Simulation summary

Q: What does PBE0-D3(BJ) give for the gas-phase reaction SiF2(OH)2 → SiF2(OH) + OH?
A: The R(Si-O_LG) in the reactant, LG = leaving group is 1.616 Å, the total Mayer-Wiberg bond order to the leaving ligand is 0.82, the relaxed bond force constant k$_{relaxed}$ for the bond that dissociates is 532 N/m, the q$_{Bader}$(leaving ligand) in the reactant is -0.81 e and the D$_{e}$ (frozen fragment geometries) is 568 kJ mol⁻¹.

Q: What does PBE0-D3(BJ) give for the gas-phase reaction Si(SiH3)(OMe)3 → Si(SiH3)(OMe)2 + OMe?
A: The R(Si-O_LG) in the reactant, LG = leaving group is 1.641 Å, the total Mayer-Wiberg bond order to the leaving ligand is 0.75, the relaxed bond force constant k$_{relaxed}$ for the bond that dissociates is 449 N/m and the D$_{e}$ (frozen fragment geometries) is 485 kJ mol⁻¹.

Task: estimate the PBE0-D3(BJ) result for the gas-phase reaction Si(NMe2)3(OMe) → Si(NMe2)3 + OMe.
Answer: R(Si-O_LG) in the reactant, LG = leaving group 1.649 Å, total Mayer-Wiberg bond order to the leaving ligand 0.73, relaxed bond force constant k$_{relaxed}$ for the bond that dissociates 435 N/m, q$_{Bader}$(leaving ligand) in the reactant -0.84 e and D$_{e}$ (frozen fragment geometries) 501 kJ mol⁻¹

Q: What does PBE0-D3(BJ) give for the gas-phase reaction SiCl3(OMe) → SiCl3 + OMe?
A: The R(Si-O_LG) in the reactant, LG = leaving group is 1.607 Å, the total Mayer-Wiberg bond order to the leaving ligand is 0.80, the relaxed bond force constant k$_{relaxed}$ for the bond that dissociates is 524 N/m, the q$_{Bader}$(leaving ligand) in the reactant is -0.80 e and the D$_{e}$ (frozen fragment geometries) is 480 kJ mol⁻¹.

Q: What does PBE0-D3(BJ) give for the gas-phase reaction SiMe3(OPh) → SiMe3 + OPh?
A: The R(Si-O_LG) in the reactant, LG = leaving group is 1.671 Å, the total Mayer-Wiberg bond order to the leaving ligand is 0.73, the relaxed bond force constant k$_{relaxed}$ for the bond that dissociates is 393 N/m, the q$_{Bader}$(leaving ligand) in the reactant is -0.84 e and the D$_{e}$ (frozen fragment geometries) is 440 kJ mol⁻¹.